Calculations on a (100) slab in vacuum with 8 cation layers cleaved from bulk rock-salt MgO (space group Fm-3m) (2 × (NH in place of O) per 35 Å² on each face, 2×2 supercell) with r2SCAN+rVV10 (remark: not checked against measurements) yield a surface stress along the cell's 5.92 Å edge (positive if tensile) of 0.24 N/m, a surface stress perpendicular to the cell's 5.92 Å edge (positive if tensile) of 0.24 N/m and a magnitude of the shear surface stress along the cell's 5.92 Å edge of 0.00 N/m.